First-principles data

* ordered Si₀.₅Ge₀.₂₅Sn₀.₂₅ (space group No. 156), uniaxially strained by -0.75% along [1-100]: DFT-PBEsol (remark: without LO-TO splitting) maximum zone-center phonon frequency (no LO-TO splitting) 434 cm-1